Simulation summary

With PBEsol on HSE06 geometries, we obtain for mercury on the magnesium site in MgO (charge +1, spin 1/2, about D4h symmetry, nucleus: Mg with 6 O at 1.99 to 2.12 Å, 4.28 Å from the atom with the most spin, mean of 2 alike) an e²qQ/h for ²⁵Mg of -6.16 MHz and a local spin population from Voronoi analysis of -0.001 electrons.